Simulation summary

InAu₄Pd(100) surface [C2/m], film 4.3 angstroms in thickness; DFT-HSE06 (remark: doubtful: it includes the strain energy of another functional's geometry); specific surface energy: 1.00 J/m^2